DFT-r2SCAN run on tetragonal TmRh2Ge2 (space group I4/mmm, No. 139), (001)-oriented surface (remark: on the Tm side of (001), nearest to Tm) finished: final-state energy for CH4 dissociation onto adjacent sites (r2SCAN) = 0.49 eV
r2SCAN+rVV10 run on orthorhombic LuAcS3 (space group Cmcm, No. 63) finished: ΔH_f = -2.49 eV atom⁻¹